First-principles data

compound & symmetry & case & theory & remark & result \\
\hline
BaY2O4 & Cmcm & at 600 K & r²SCAN & - & lattice contribution to the thermal conductivity 3.5 W m-1 K-1; lattice thermal conductivity κ$_l$ in the absence of isotopic disorder 3.5 W m-1 K-1; polycrystalline lattice thermal conductivity (100 nm grain size) 2.8 W m-1 K-1; lattice heat diffusivity 1.4 mm²/s; ρc_v 2.51 MJ/(m³ K); heat-capacity-weighted relative anharmonic linewidth (% of phonon frequency) 4.9 \\
tetragonal MgHfPt$_2$Sb$_2$ & No. 122 & holes & r2SCAN with spin–orbit coupling & The undoped crystal's own electrons and holes change the coefficient by 10 μV/K or more up to 10¹⁹ per cm³ at 300 K, up to 10¹⁹ at 600 K and up to 10²⁰ at 900 K, and the second set's often at heavier doping and lower temperature too. Those values hang on the gap, and on giving electrons and holes the same relaxation time. HSE06 gives these bands a gap of 0.07 eV & S at carrier concentration 1e+18 cm⁻³ and T = 900 K 35 μV/K; S at carrier concentration 1e+19 cm⁻³ and T = 900 K 81 μV/K; S at carrier concentration 1e+20 cm⁻³ and T = 900 K 181 μV/K; S at carrier concentration 1e+21 cm⁻³ and T = 900 K 86 μV/K \\
tetragonal Sc$_5$SiS$_4$ & No. 87 & - & r²SCAN & without LO-TO splitting & highest optical phonon frequency at Γ 390 1/cm \\
LaYGa2O6 & Pmc21 & - & r²SCAN & without LO-TO splitting & highest optical phonon frequency at Γ 693 1/cm \\